formula & symmetry & system & method & result \\
\hline
AsS$_6$Ta$_3$ & No. 182 & (0001)-oriented surface & r2SCAN+rVV10 & surface energy 0.26 J/m2 \\
Be$_3$Po$_4$Zn & No. 215 & - & r2SCAN meta-GGA & theoretical density 7.18 g/cm^3; energy above the convex hull of competing phases 15 meV atom⁻¹; crystal binding energy relative to isolated atoms 2.86 eV atom⁻¹ \\